Computed values

## NH₂- and NH-bearing amorphous Si₃N₄ in reconstructed form, with HF added at 5.2 per nm², recoil ejection of SiF(NH2)2 from the surface, COM kick to SiF(NH₂)₂ along the outward normal, E_recoil = 11.61 eV, 1 Si-N bond to slab, group's Si at depth 1.87 Å from topmost atom, A_cell = 1.16 nm², T = 0 K, one run
r2SCAN molecular dynamics results
remark: a learned potential made the glass
change in SiF(NH₂)₂ height from 0 to 10.3 fs: 0.530 Å
change in SiF(NH₂)₂ height from 0 to 20.78 fs: 1.02 Å
change in SiF(NH₂)₂ height from 0 to 32.55 fs: 1.51 Å
change in SiF(NH₂)₂ height from 0 to 47.55 fs: 2.02 Å
change in SiF(NH₂)₂ height from 0 to 65.55 fs: 2.50 Å
change in SiF(NH₂)₂ height from 0 to 91.05 fs: 3.02 Å